Relaxed structures from a DFT study of Ca on Ga's site next to Cd on Ga's site in GaN (P63mc)

They can include metastable forms and reference structures, such as a clean host or a free molecule. Learned potentials proposed many of the starting structures, and made any amorphous part.

A periodic cell (CaCdGa148N150, charge +1, net moment 1 μB), relaxed in DD-r2SCAN (18.4% exact exchange):
300
Lattice="15.8551 0 0 -7.9275 13.7309 0 0 0 15.4707" pbc="T T T"
Ga 6.378 1.839 0.013
Ga 9.487 1.841 0.009
Ga 12.556 1.876 0.035
Ga -1.589 4.638 0.001
Ga 1.585 4.624 0.005
Ga 4.766 4.591 0.008
Ga 7.929 4.584 0.002
Ga 11.092 4.593 -0.001
Ga -3.18 7.337 0.008
Ga 3.179 7.336 0.007
Ga 6.346 7.321 0.005
Ga 9.51 7.321 0.002
Ga -4.739 10.035 0.014
Ga 4.745 10.041 0.009
Ga 7.93 10.046 0.01
Ga -1.579 10.066 0.002
Ga 1.584 10.066 0.001
Ga 6.307 12.694 0.046
Ga -3.149 12.806 0.013
Ga 0.003 12.811 0.003
Ga 3.152 12.806 0.005
Ga 3.302 1.862 0.066
Ga -6.284 12.691 0.072
N 9.515 1.833 1.947
N -1.585 4.581 1.947
N 4.76 4.58 1.949
N 7.929 4.579 1.944
N 11.1 4.578 1.941
N -3.173 7.324 1.949
N 0.002 7.324 1.941
N 3.176 7.326 1.948
N 6.344 7.324 1.945
N 9.512 7.323 1.944
N -1.584 10.069 1.945
N 1.588 10.069 1.944
N 4.757 10.068 1.947
N 7.928 10.068 1.949
N 0.003 12.816 1.945
N 3.172 12.816 1.945
N 3.193 1.839 1.986
N 6.351 1.833 1.953
N 12.683 1.832 1.952
N 1.59 4.581 1.951
N -4.753 10.063 1.953
N -6.336 12.792 1.988
N -3.168 12.815 1.954
N 6.342 12.809 1.96
N 0.006 1.818 2.085
Ga 1.591 0.916 2.615
Ga 4.774 0.912 2.605
Ga 7.933 0.913 2.587
Ga 11.093 0.912 2.591
Ga 14.277 0.918 2.621
Ga 0.003 3.655 2.596
Ga 3.172 3.676 2.599
Ga 6.346 3.665 2.584
Ga 9.514 3.666 2.581
Ga 12.689 3.673 2.586
Ga -1.583 6.41 2.581
Ga 1.586 6.411 2.581
Ga 4.758 6.411 2.583
Ga 7.929 6.408 2.582
Ga 11.099 6.409 2.581
Ga 9.516 9.149 2.586
Ga -3.164 9.15 2.587
Ga 0.002 9.152 2.578
Ga 3.169 9.153 2.585
Ga 6.341 9.15 2.585
Ga -4.739 11.887 2.608
Ga -1.578 11.896 2.583
Ga 1.584 11.897 2.581
Ga 4.747 11.894 2.595
Ga 7.928 11.89 2.612
N 4.764 0.914 4.541
N 7.93 0.914 4.526
N 11.095 0.914 4.527
N 0 3.674 4.546
N 3.172 3.664 4.539
N 6.344 3.663 4.525
N 9.512 3.663 4.522
N 12.683 3.662 4.526
N -1.586 6.411 4.523
N 1.587 6.412 4.524
N 4.758 6.409 4.524
N 7.927 6.409 4.523
N 11.097 6.409 4.522
N -3.168 9.154 4.526
N 0.002 9.155 4.521
N 3.171 9.154 4.525
N 6.342 9.153 4.525
N 9.513 9.153 4.526
N -4.751 11.895 4.542
N -1.581 11.898 4.523
N 1.586 11.899 4.522
N 4.754 11.896 4.53
N 7.927 11.899 4.545
N 1.601 0.906 4.559
N 14.255 0.907 4.557
Ga 0.002 1.833 5.15
Ga 3.177 1.831 5.173
Ga 6.349 1.834 5.16
Ga 9.511 1.834 5.157
Ga 12.676 1.834 5.167
Ga -1.586 4.583 5.16
Ga 1.584 4.584 5.163
Ga 4.76 4.58 5.159
Ga 7.928 4.579 5.158
Ga 11.096 4.58 5.155
Ga -3.171 7.323 5.155
Ga 0.001 7.325 5.154
Ga 3.171 7.324 5.157
Ga 6.343 7.322 5.159
Ga 9.513 7.321 5.158
Ga -4.754 10.061 5.162
Ga -1.582 10.068 5.157
Ga 1.585 10.068 5.157
Ga 4.755 10.064 5.16
Ga 7.928 10.062 5.162
Ga -6.336 12.813 5.176
Ga -3.162 12.811 5.162
Ga 0.002 12.814 5.158
Ga 3.167 12.814 5.159
Ga 6.335 12.811 5.173
N -0.003 1.831 7.109
N 3.171 1.83 7.121
N 6.346 1.834 7.101
N 9.508 1.834 7.098
N 12.674 1.834 7.107
N -1.592 4.583 7.102
N 1.585 4.582 7.105
N 4.761 4.58 7.101
N 7.926 4.579 7.101
N 11.092 4.581 7.097
N -3.175 7.324 7.097
N 0 7.326 7.097
N 3.172 7.323 7.1
N 6.342 7.323 7.102
N 9.511 7.324 7.101
N -4.757 10.064 7.102
N -1.584 10.069 7.1
N 1.585 10.069 7.1
N 4.755 10.066 7.102
N 7.927 10.063 7.102
N -6.341 12.815 7.123
N -3.164 12.811 7.1
N 0.001 12.815 7.1
N 3.167 12.813 7.099
N 6.336 12.811 7.112
Ga 1.578 0.921 7.743
Ga 4.767 0.91 7.722
Ga 7.928 0.914 7.73
Ga 11.088 0.913 7.725
Ga 14.261 0.917 7.725
Ga -0.005 3.669 7.724
Ga 3.173 3.672 7.721
Ga 6.343 3.664 7.733
Ga 9.51 3.664 7.731
Ga 12.676 3.67 7.725
Ga -1.587 6.415 7.727
Ga 1.584 6.413 7.731
Ga 4.756 6.41 7.732
Ga 7.927 6.408 7.733
Ga 11.097 6.41 7.731
Ga -3.168 9.152 7.731
Ga 0 9.153 7.733
Ga 3.168 9.152 7.732
Ga 6.34 9.151 7.733
Ga 9.513 9.151 7.735
Ga -4.745 11.893 7.724
Ga -1.58 11.896 7.735
Ga 1.583 11.897 7.733
Ga 4.747 11.895 7.731
Ga 7.923 11.892 7.722
N 1.572 0.923 9.723
N 4.773 0.904 9.663
N 7.926 0.911 9.674
N 11.078 0.909 9.666
N 14.246 0.912 9.675
N -0.009 3.68 9.67
N 3.174 3.675 9.663
N 6.34 3.662 9.68
N 9.507 3.664 9.676
N 12.671 3.672 9.665
N -1.589 6.422 9.667
N 1.584 6.414 9.674
N 4.756 6.41 9.678
N 7.925 6.409 9.679
N 11.094 6.412 9.676
N -3.168 9.155 9.673
N 0.001 9.154 9.677
N 3.168 9.152 9.676
N 6.339 9.152 9.679
N 9.512 9.155 9.681
N -4.739 11.891 9.665
N -1.581 11.896 9.68
N 1.583 11.896 9.677
N 4.745 11.893 9.674
N 7.92 11.889 9.664
Ga 3.203 1.843 10.255
Ga 6.35 1.831 10.305
Ga 9.502 1.834 10.303
Ga 12.648 1.844 10.274
Ga -0.049 1.863 10.306
Ga -1.604 4.597 10.293
Ga 1.586 4.585 10.295
Ga 4.759 4.582 10.307
Ga 7.925 4.579 10.31
Ga 11.088 4.585 10.308
Ga -3.175 7.327 10.306
Ga -0.003 7.325 10.309
Ga 3.169 7.324 10.308
Ga 6.341 7.322 10.308
Ga 9.511 7.323 10.31
Ga -4.751 10.061 10.305
Ga -1.583 10.066 10.309
Ga 1.584 10.067 10.309
Ga 4.751 10.062 10.306
Ga 7.925 10.061 10.307
Ga -6.335 12.783 10.258
Ga -3.162 12.811 10.306
Ga 0.001 12.814 10.309
Ga 3.162 12.814 10.304
Ga 6.334 12.801 10.277
N 9.494 1.84 12.248
N 3.381 1.926 12.183
N 12.592 1.854 12.217
N -1.642 4.633 12.227
N 1.594 4.586 12.235
N -3.185 7.333 12.248
N -6.318 12.597 12.186
N 6.332 12.792 12.228
N 6.378 1.837 12.251
N -0.215 1.951 12.251
N 4.769 4.59 12.256
N 7.923 4.583 12.256
N 11.079 4.588 12.254
N -0.002 7.325 12.255
N 3.173 7.325 12.253
N 6.342 7.322 12.255
N 9.506 7.325 12.256
N -4.743 10.037 12.251
N -1.582 10.066 12.256
N 1.586 10.067 12.254
N 4.753 10.061 12.253
N 7.921 10.053 12.258
N -3.161 12.811 12.259
N 0.004 12.814 12.256
N 3.165 12.815 12.254
Cd 1.558 0.941 12.799
Ga 14.144 0.902 12.752
Ga 4.829 0.901 12.902
Ga 7.939 0.909 12.89
Ga 11.053 0.914 12.878
Ga 3.173 3.71 12.909
Ga 6.349 3.664 12.893
Ga 9.505 3.667 12.888
Ga 12.665 3.679 12.874
Ga -0.049 3.777 12.872
Ga -1.603 6.438 12.893
Ga 1.585 6.419 12.893
Ga 4.755 6.422 12.895
Ga 7.927 6.409 12.891
Ga 11.093 6.415 12.887
Ga -3.158 9.144 12.892
Ga 6.329 9.145 12.893
Ga 9.518 9.147 12.891
Ga 0.003 9.153 12.891
Ga 3.165 9.151 12.888
Ga -4.708 11.848 12.899
Ga -1.57 11.89 12.892
Ga 1.582 11.892 12.889
Ga 4.737 11.884 12.876
Ga 7.897 11.873 12.897
N 13.907 0.712 14.705
N 4.817 0.906 14.84
N 7.935 0.909 14.834
N 11.052 0.903 14.828
N 3.174 3.665 14.847
N 6.345 3.664 14.839
N 9.512 3.665 14.835
N 12.686 3.668 14.83
N -0.004 3.893 14.764
N 1.608 6.449 14.833
N 4.761 6.415 14.837
N 7.927 6.411 14.835
N 11.095 6.416 14.834
N -1.608 6.458 14.834
N -3.163 9.155 14.835
N 0.003 9.16 14.834
N 3.17 9.158 14.832
N 6.342 9.154 14.837
N 9.516 9.154 14.837
N -4.714 11.853 14.838
N -1.576 11.895 14.836
N 1.582 11.895 14.834
N 4.727 11.869 14.826
N 7.933 11.907 14.845
N 1.877 0.75 14.928
Ca -0.073 1.782 15.324
Ga 0.002 7.331 15.466

A periodic cell (CaCdGa148N150), relaxed in DD-r2SCAN (18.4% exact exchange):
300
Lattice="15.8551 0 0 -7.9275 13.7309 0 0 0 15.4707" pbc="T T T"
Ga 6.374 1.838 0.006
Ga 9.487 1.84 0.008
Ga 12.56 1.872 0.033
Ga 4.766 4.593 0.002
Ga 7.929 4.584 -0.001
Ga -3.179 7.337 0.007
Ga 3.181 7.337 0.005
Ga 6.347 7.321 0.004
Ga 9.512 7.32 -0.001
Ga -4.74 10.038 0.007
Ga 4.746 10.04 0.007
Ga 7.929 10.046 0.005
Ga -1.581 10.069 0
Ga 1.582 10.067 0
Ga 6.311 12.69 0.039
Ga -3.157 12.811 0.002
Ga -0.001 12.812 0
Ga 3.152 12.805 0.003
Ga 3.304 1.868 0.06
Ga -6.288 12.686 0.067
N 9.516 1.832 1.948
N -1.584 4.581 1.945
N 1.592 4.582 1.948
N 4.763 4.582 1.948
N 7.932 4.579 1.943
N 11.102 4.577 1.941
N 0.002 7.325 1.941
N 3.176 7.327 1.949
N 6.346 7.323 1.947
N 9.514 7.322 1.944
N -1.584 10.069 1.945
N 1.587 10.07 1.944
N 4.757 10.068 1.948
N 7.928 10.065 1.949
N 0.003 12.816 1.945
N 3.172 12.815 1.945
N 3.196 1.842 1.987
N 6.352 1.833 1.95
N 12.683 1.831 1.951
N -3.172 7.323 1.95
N -4.752 10.061 1.951
N -6.337 12.787 1.99
N -3.169 12.816 1.95
N 6.342 12.806 1.958
N 0.006 1.816 2.062
Ga 1.591 0.915 2.602
Ga 4.773 0.912 2.601
Ga 7.932 0.914 2.585
Ga 11.095 0.912 2.59
Ga 14.282 0.917 2.612
Ga 0.007 3.65 2.586
Ga 3.174 3.676 2.595
Ga 6.346 3.665 2.581
Ga 9.515 3.665 2.58
Ga 12.691 3.671 2.584
Ga -1.581 6.409 2.58
Ga 1.586 6.409 2.579
Ga 4.759 6.411 2.581
Ga 7.93 6.407 2.581
Ga 11.1 6.408 2.58
Ga 6.342 9.15 2.583
Ga 9.516 9.149 2.583
Ga -3.165 9.15 2.585
Ga 0.001 9.153 2.577
Ga 3.169 9.153 2.584
Ga -4.74 11.887 2.604
Ga -1.582 11.898 2.579
Ga 1.583 11.897 2.58
Ga 4.748 11.894 2.593
Ga 7.928 11.888 2.609
N 1.601 0.906 4.55
N 4.765 0.914 4.538
N 7.93 0.914 4.525
N 11.096 0.914 4.527
N 0.001 3.671 4.539
N 3.173 3.665 4.537
N 6.345 3.663 4.523
N 9.513 3.663 4.522
N 12.684 3.661 4.525
N -1.585 6.41 4.523
N 1.587 6.412 4.522
N 4.758 6.41 4.523
N 7.929 6.408 4.523
N 11.098 6.408 4.522
N -3.168 9.153 4.526
N 0.001 9.155 4.521
N 3.17 9.155 4.525
N 6.342 9.153 4.524
N 9.514 9.152 4.524
N -4.75 11.894 4.54
N -1.582 11.899 4.522
N 1.585 11.899 4.522
N 4.753 11.896 4.529
N 7.926 11.898 4.544
N 14.258 0.907 4.551
Ga 0.005 1.831 5.151
Ga 3.175 1.831 5.171
Ga 6.348 1.834 5.161
Ga 9.511 1.834 5.157
Ga 12.68 1.832 5.166
Ga -1.583 4.58 5.159
Ga 1.584 4.582 5.161
Ga 4.76 4.58 5.158
Ga 7.928 4.578 5.158
Ga 11.098 4.579 5.156
Ga -3.17 7.322 5.156
Ga 0.001 7.325 5.154
Ga 3.171 7.323 5.157
Ga 6.343 7.322 5.158
Ga 9.513 7.322 5.159
Ga -4.754 10.063 5.163
Ga -1.583 10.069 5.158
Ga 1.584 10.068 5.158
Ga 4.756 10.065 5.16
Ga 7.928 10.062 5.162
Ga -6.336 12.815 5.175
Ga -3.164 12.813 5.164
Ga 0 12.815 5.158
Ga 3.167 12.813 5.159
Ga 6.337 12.811 5.172
N -0.001 1.83 7.106
N 3.17 1.83 7.115
N 6.345 1.835 7.1
N 9.509 1.833 7.098
N 12.677 1.833 7.106
N -1.589 4.581 7.101
N 1.584 4.582 7.101
N 4.762 4.581 7.097
N 7.927 4.579 7.101
N 11.093 4.58 7.097
N -3.174 7.324 7.097
N 0 7.326 7.096
N 3.171 7.324 7.099
N 6.342 7.323 7.1
N 9.512 7.323 7.101
N -4.758 10.064 7.102
N -1.585 10.07 7.1
N 1.584 10.069 7.1
N 4.755 10.066 7.101
N 7.927 10.062 7.1
N -6.341 12.816 7.117
N -3.166 12.813 7.1
N -0.001 12.815 7.1
N 3.166 12.813 7.099
N 6.336 12.812 7.109
Ga 4.762 0.913 7.73
Ga 7.926 0.915 7.733
Ga 11.09 0.913 7.727
Ga 14.267 0.916 7.731
Ga -0.001 3.665 7.73
Ga 3.173 3.67 7.726
Ga 6.341 3.664 7.737
Ga 9.511 3.664 7.733
Ga 12.679 3.668 7.727
Ga -1.586 6.413 7.728
Ga 1.584 6.412 7.732
Ga 4.756 6.409 7.734
Ga 7.927 6.408 7.736
Ga 11.097 6.41 7.733
Ga -3.17 9.153 7.733
Ga -0.001 9.154 7.735
Ga 3.168 9.152 7.733
Ga 6.341 9.151 7.735
Ga 9.513 9.152 7.738
Ga -4.75 11.896 7.731
Ga -1.585 11.899 7.738
Ga 1.581 11.898 7.735
Ga 4.749 11.895 7.732
Ga 7.925 11.892 7.726
Ga 1.582 0.919 7.759
N 1.576 0.921 9.722
N 4.771 0.908 9.664
N 7.926 0.913 9.674
N 11.08 0.909 9.667
N 14.25 0.911 9.678
N -0.006 3.677 9.673
N 3.176 3.681 9.657
N 6.341 3.664 9.68
N 9.509 3.664 9.677
N 12.674 3.67 9.666
N -1.588 6.421 9.667
N 1.583 6.417 9.673
N 4.756 6.413 9.675
N 7.926 6.409 9.679
N 11.096 6.411 9.676
N -3.169 9.154 9.674
N -0.002 9.156 9.678
N 3.166 9.154 9.676
N 6.337 9.151 9.677
N 9.511 9.154 9.681
N -4.743 11.891 9.665
N -1.584 11.898 9.681
N 1.58 11.898 9.678
N 4.742 11.892 9.674
N 7.916 11.884 9.659
Ga 6.345 1.832 10.313
Ga 9.502 1.833 10.306
Ga 12.654 1.841 10.278
Ga -0.035 1.855 10.323
Ga 3.204 1.853 10.295
Ga -1.598 4.594 10.296
Ga 1.592 4.584 10.298
Ga 4.757 4.584 10.316
Ga 7.924 4.579 10.313
Ga 11.091 4.583 10.311
Ga -3.173 7.327 10.308
Ga -0.002 7.325 10.311
Ga 3.17 7.324 10.31
Ga 6.34 7.322 10.312
Ga 9.511 7.324 10.313
Ga -4.753 10.065 10.313
Ga -1.587 10.069 10.312
Ga 1.582 10.068 10.31
Ga 4.752 10.062 10.307
Ga 7.923 10.062 10.316
Ga -6.343 12.779 10.296
Ga -3.171 12.816 10.312
Ga -0.003 12.816 10.312
Ga 3.163 12.813 10.306
Ga 6.337 12.797 10.28
N 9.499 1.838 12.25
N 12.596 1.849 12.22
N 3.372 1.948 12.193
N -1.636 4.633 12.228
N 1.601 4.592 12.234
N -3.18 7.329 12.25
N -6.343 12.589 12.196
N 6.33 12.783 12.228
N 6.386 1.838 12.253
N -0.214 1.95 12.265
N 4.782 4.616 12.258
N 7.93 4.583 12.257
N 11.086 4.585 12.256
N -0.001 7.328 12.257
N 3.173 7.33 12.253
N 6.343 7.323 12.256
N 9.51 7.32 12.257
N -4.739 10.029 12.253
N 7.906 10.03 12.26
N -1.583 10.069 12.257
N 1.584 10.069 12.255
N 4.749 10.059 12.253
N -3.169 12.815 12.261
N 0.001 12.814 12.257
N 3.163 12.812 12.255
Ga 14.157 0.894 12.748
Cd 1.6 0.916 12.787
Ga 4.802 0.927 12.884
Ga 7.935 0.913 12.889
Ga 11.057 0.913 12.878
Ga 3.198 3.695 12.888
Ga 6.345 3.667 12.886
Ga 9.508 3.666 12.887
Ga 12.674 3.674 12.872
Ga -0.035 3.769 12.865
Ga -1.6 6.435 12.892
Ga 1.589 6.416 12.89
Ga 4.761 6.424 12.892
Ga 7.926 6.409 12.888
Ga 11.096 6.414 12.886
Ga -3.163 9.144 12.891
Ga 6.331 9.139 12.891
Ga 9.514 9.149 12.884
Ga 0 9.155 12.89
Ga 3.164 9.152 12.888
Ga -4.741 11.856 12.882
Ga -1.585 11.898 12.89
Ga 1.578 11.894 12.889
Ga 4.741 11.882 12.874
Ga 7.918 11.859 12.88
N 13.905 0.706 14.705
N 4.818 0.909 14.836
N 7.937 0.909 14.835
N 11.052 0.903 14.829
N 3.18 3.671 14.845
N 6.348 3.666 14.837
N 9.515 3.664 14.836
N 12.69 3.666 14.83
N 0.001 3.902 14.761
N 4.762 6.419 14.839
N 7.929 6.41 14.835
N 11.097 6.413 14.835
N -1.607 6.459 14.835
N 1.61 6.454 14.833
N -3.162 9.153 14.836
N 0.002 9.161 14.835
N 3.168 9.16 14.833
N 6.339 9.152 14.84
N 9.516 9.151 14.836
N -4.717 11.851 14.835
N -1.578 11.897 14.837
N 1.58 11.895 14.835
N 4.724 11.867 14.827
N 7.93 11.898 14.845
N 1.878 0.749 14.964
Ca -0.067 1.783 15.283
Ga -1.584 4.637 15.468
Ga 1.594 4.624 15.467
Ga 11.096 4.591 15.468
Ga 0.003 7.331 15.464

A periodic cell (CaCdGa148N150, charge -1, net moment 1 μB), relaxed in DD-r2SCAN (18.4% exact exchange):
300
Lattice="15.8551 0 0 -7.9275 13.7309 0 0 0 15.4707" pbc="T T T"
Ga 6.355 1.832 0
Ga 9.487 1.83 0.002
Ga 4.757 4.578 -0.001
Ga 7.927 4.58 0
Ga -3.184 7.334 0
Ga 3.178 7.334 0
Ga 6.344 7.322 0
Ga 9.509 7.321 -0.001
Ga 4.742 10.049 0.002
Ga -4.754 10.053 0
N 3.236 1.839 1.943
N 6.347 1.836 1.945
N 9.456 1.835 1.944
N 12.456 1.962 1.856
N 1.624 4.629 1.943
N 4.763 4.581 1.946
N 7.921 4.582 1.944
N 11.065 4.626 1.941
N -3.178 7.332 1.948
N -0.003 7.327 1.946
N 3.178 7.326 1.945
N 6.343 7.316 1.944
N 9.508 7.321 1.943
N 4.731 10.018 1.944
N 7.953 10.017 1.941
N -4.753 10.06 1.948
N -1.588 10.069 1.944
N 1.58 10.067 1.945
N 6.341 12.553 1.856
N -3.169 12.812 1.946
N -0.005 12.813 1.945
N 3.168 12.815 1.938
N 0.358 2.038 2.04
N -1.591 4.584 1.952
N -6.339 12.808 1.952
Ca 14.317 0.943 2.441
Ga 1.729 0.876 2.644
Ga 4.792 0.909 2.584
Ga 7.913 0.911 2.584
Ga 11.055 0.932 2.566
Ga 3.182 3.668 2.58
Ga 6.345 3.664 2.577
Ga 9.508 3.664 2.57
Ga 12.636 3.69 2.57
Ga 0.038 3.806 2.644
Ga -1.596 6.42 2.58
Ga 1.598 6.443 2.584
Ga 4.759 6.41 2.577
Ga 7.927 6.408 2.577
Ga 11.088 6.425 2.583
Ga 3.16 9.144 2.584
Ga 6.341 9.149 2.57
Ga 9.522 9.136 2.583
Ga -3.168 9.156 2.582
Ga -0.004 9.158 2.577
Ga 7.928 11.845 2.57
Ga -4.751 11.885 2.58
Ga -1.584 11.896 2.577
Ga 1.587 11.902 2.572
Ga 4.749 11.855 2.566
N 4.766 0.914 4.53
N 7.926 0.913 4.529
N 11.096 0.918 4.522
N 3.171 3.662 4.53
N 6.343 3.661 4.524
N 9.511 3.663 4.52
N 12.68 3.67 4.526
N -1.587 6.414 4.527
N 1.588 6.417 4.53
N 4.756 6.409 4.524
N 7.927 6.408 4.524
N 11.097 6.414 4.529
N -3.169 9.156 4.526
N -0.001 9.156 4.523
N 3.168 9.154 4.529
N 6.342 9.153 4.52
N 9.517 9.15 4.529
N -4.752 11.896 4.527
N -1.584 11.899 4.523
N 1.585 11.901 4.52
N 4.757 11.897 4.522
N 7.933 11.893 4.526
N 1.613 0.903 4.57
N 0.003 3.692 4.57
N 14.285 0.925 4.691
Ga 3.177 12.819 5.148
Ga 0.01 1.837 5.193
Ga 3.189 1.835 5.18
Ga 6.348 1.832 5.162
Ga 9.516 1.831 5.154
Ga 12.691 1.831 5.172
Ga -1.599 4.585 5.175
Ga 1.597 4.591 5.18
Ga 4.76 4.579 5.157
Ga 7.929 4.577 5.154
Ga 11.096 4.579 5.156
Ga -3.173 7.326 5.159
Ga -0.001 7.327 5.159
Ga 3.175 7.328 5.162
Ga 6.343 7.325 5.154
Ga 9.511 7.323 5.161
Ga -4.755 10.066 5.159
Ga -1.584 10.07 5.158
Ga 1.585 10.073 5.156
Ga 4.758 10.073 5.154
Ga 7.927 10.067 5.156
Ga -6.343 12.8 5.175
Ga -3.168 12.813 5.159
Ga 0.002 12.814 5.156
Ga 6.345 12.823 5.172
N 0.022 1.844 7.138
N 3.181 1.833 7.118
N 6.344 1.833 7.104
N 9.509 1.832 7.1
N 12.67 1.841 7.126
N -1.588 4.581 7.117
N 1.592 4.585 7.118
N 4.76 4.579 7.1
N 7.926 4.578 7.099
N 11.094 4.582 7.101
N -3.173 7.326 7.103
N 0 7.326 7.102
N 3.173 7.324 7.104
N 6.342 7.322 7.099
N 9.511 7.323 7.104
N -4.756 10.068 7.103
N -1.586 10.07 7.103
N 1.584 10.07 7.1
N 4.755 10.066 7.1
N 7.929 10.063 7.101
N -6.34 12.812 7.117
N -3.169 12.814 7.102
N -0.001 12.814 7.1
N 3.17 12.815 7.098
N 6.343 12.799 7.126
Ga 4.764 0.913 7.74
Ga 7.929 0.915 7.733
Ga 11.095 0.916 7.736
Ga 14.272 0.917 7.717
Ga 3.177 3.666 7.742
Ga 6.343 3.663 7.736
Ga 9.512 3.662 7.732
Ga 12.677 3.665 7.742
Ga -1.587 6.413 7.737
Ga 1.586 6.416 7.74
Ga 4.758 6.409 7.736
Ga 7.926 6.407 7.735
Ga 11.097 6.409 7.735
Ga -3.171 9.155 7.737
Ga 0 9.156 7.737
Ga 3.171 9.156 7.733
Ga 6.342 9.153 7.732
Ga 9.513 9.153 7.735
Ga -4.753 11.897 7.737
Ga -1.584 11.9 7.737
Ga 1.587 11.901 7.731
Ga 4.754 11.897 7.736
Ga 7.926 11.893 7.742
Ga 1.591 0.916 7.752
Ga 0.003 3.667 7.752
N 1.588 0.915 9.694
N 4.761 0.912 9.679
N 7.925 0.914 9.675
N 11.09 0.913 9.677
N 14.269 0.916 9.676
N 0 3.664 9.694
N 3.176 3.665 9.678
N 6.342 3.662 9.679
N 9.509 3.663 9.674
N 12.677 3.667 9.68
N -1.587 6.416 9.676
N 1.584 6.414 9.679
N 4.757 6.408 9.679
N 7.926 6.407 9.679
N 11.097 6.41 9.678
N -3.171 9.154 9.679
N -0.002 9.155 9.68
N 3.168 9.153 9.675
N 6.341 9.15 9.674
N 9.514 9.152 9.678
N -4.75 11.896 9.676
N -1.586 11.899 9.68
N 1.58 11.898 9.674
N 4.75 11.895 9.677
N 7.928 11.893 9.68
Ga -0.006 1.828 10.332
Ga 3.177 1.834 10.309
Ga 6.343 1.831 10.313
Ga 9.509 1.832 10.308
Ga 12.681 1.83 10.303
Ga -1.592 4.584 10.305
Ga 1.591 4.582 10.309
Ga 4.758 4.578 10.318
Ga 7.927 4.577 10.314
Ga 11.093 4.579 10.312
Ga -3.173 7.324 10.314
Ga -0.002 7.324 10.317
Ga 3.171 7.325 10.313
Ga 6.341 7.323 10.314
Ga 9.512 7.323 10.313
Ga -4.757 10.068 10.314
Ga -1.587 10.069 10.315
Ga 1.584 10.07 10.312
Ga 4.755 10.066 10.308
Ga 7.926 10.065 10.312
Ga -6.34 12.807 10.305
Ga -3.171 12.814 10.317
Ga -0.001 12.815 10.312
Ga 3.166 12.813 10.306
Ga 6.34 12.814 10.303
N 3.188 1.84 12.241
N 9.499 1.836 12.245
N 12.665 1.835 12.241
N -1.6 4.592 12.234
N 1.601 4.588 12.241
N 4.753 10.056 12.245
N -6.337 12.796 12.234
N 3.161 12.81 12.243
N 6.336 12.798 12.241
N -0.008 1.826 12.288
N 6.343 1.833 12.253
N 4.759 4.579 12.26
N 7.925 4.578 12.257
N 11.087 4.582 12.251
N -3.176 7.326 12.255
N -0.002 7.323 12.259
N 3.173 7.324 12.253
N 6.341 7.321 12.257
N 9.51 7.322 12.254
N -4.757 10.064 12.255
N -1.587 10.069 12.258
N 1.582 10.067 12.255
N 7.926 10.058 12.251
N -3.172 12.814 12.259
N -0.004 12.814 12.255
Ga 1.614 0.896 12.872
Ga 4.76 0.916 12.893
Ga 7.924 0.915 12.889
Ga 11.081 0.912 12.875
Ga 14.23 0.893 12.902
Ga -0.003 3.697 12.872
Ga 3.17 3.661 12.892
Ga 6.342 3.661 12.892
Ga 9.51 3.661 12.891
Ga 12.681 3.668 12.875
Ga -1.592 6.41 12.897
Ga 1.588 6.412 12.893
Ga 4.756 6.408 12.892
Ga 7.926 6.407 12.891
Ga 11.095 6.409 12.89
Ga -3.173 9.153 12.892
Ga -0.002 9.153 12.894
Ga 3.169 9.152 12.889
Ga 6.339 9.153 12.891
Ga 9.512 9.151 12.89
Ga -4.758 11.894 12.897
Ga -1.587 11.9 12.894
Ga 1.582 11.898 12.892
Ga 4.744 11.887 12.875
Ga 7.931 11.895 12.875
N 1.786 0.8 14.763
N 14.056 0.792 14.815
N 4.802 0.91 14.833
N 7.918 0.91 14.829
N 11.023 0.899 14.802
N 3.173 3.663 14.839
N 6.344 3.664 14.837
N 9.507 3.663 14.836
N 12.676 3.686 14.809
N 0 3.893 14.763
N -1.607 6.448 14.839
N 4.759 6.409 14.837
N 7.926 6.407 14.834
N 11.092 6.415 14.832
N 1.603 6.45 14.833
N 3.161 9.149 14.829
N 6.34 9.149 14.836
N 9.515 9.145 14.832
N -3.171 9.155 14.835
N -0.004 9.158 14.836
N 4.704 11.843 14.802
N -4.733 11.862 14.839
N -1.584 11.896 14.836
N 1.572 11.893 14.834
N 7.945 11.882 14.809
Cd -0.005 1.828 15.366
Ga 12.584 1.845 15.438
Ga 6.304 12.722 15.438
Ga 3.212 1.819 15.459
Ga -1.598 4.61 15.461
Ga 1.595 4.619 15.459
Ga 11.094 4.584 15.469
Ga -0.002 7.327 15.465
Ga -1.588 10.069 15.467
Ga 1.583 10.068 15.468
Ga 7.931 10.063 15.469
Ga -6.32 12.789 15.461
Ga -3.169 12.812 15.465
Ga -0.003 12.815 15.468
Ga 3.164 12.812 15.457
